{"formula": "InGa2AlO6", "sg": "R3", "xc": "PBEsol+D3(BJ)", "remark": "doubtful: it includes the strain energy of another functional's geometry", "mixing enthalpy with respect to R3 In3AlO6 and R3 Ga3AlO6 [meV atom⁻¹]": 17.74}